Calculations on hexagonal K3Cs3Te2Se4 (No. 189) with r2SCAN+rVV10 yield a nearest neighbours (Se–Se) of 2.40 Å, a nearest neighbours (Te–Te) of 2.81 Å, a nearest neighbours (K–Se) of 3.35 Å and a nearest neighbours (Cs–Se) of 3.62 Å.
With r2SCAN, we obtain for rhombohedral Pd3Li4Si (No. 155) an interband ε2 (3 eV) of 8.7 and an interband ε2 (5 eV) of 3.8.